Experiment gives IrO2 (P42/mnm) a formation enthalpy of -241.5 kJ/mol (298 K). According to r2SCAN, rutile iridium dioxide has an enthalpy of formation of -0.9 eV/atom.